Computed values

Cu2 S3 Si1 (space group Cmc21, No. 36), ε_biax = -3% in the (001) plane; r2SCAN meta-GGA; mean atomic volume 16.7 Å³/atom
C1 Hf2 N1 Ta1 (space group R3m, No. 160); HISS; near-Fermi-level density of states (DOS, window half-width ≈ 0.2 eV) 0.155 states/eV per atom